DFT results

formula; case; functional; remark; ω_harm (intensity-weighted mean) [cm⁻¹]; harmonic frequency with H replaced by D [cm⁻¹]
Q³ α-cristobalite SiO2(101) surface (4.9 SiOH nm⁻²); "band of the C-C stretch of CH bonded to two C and Mg (mixed with the bend of CH bonded to two C and Mg; the higher in wavenumber of 2 such; 2 modes per cell) at the reacting site after the step O-SiMe3* + MgCp2 → O-Mg(C5H5)* + Si(C5H5)Me3 (earlier: SiMe3(NMe2) binds at O-H and loses NMe2 as HNMe2), 1.6 nm² cell"; r²SCAN+rVV10; "such values missed their lab check in r2SCAN+rVV10; the product may have lower forms"; 1375; 1345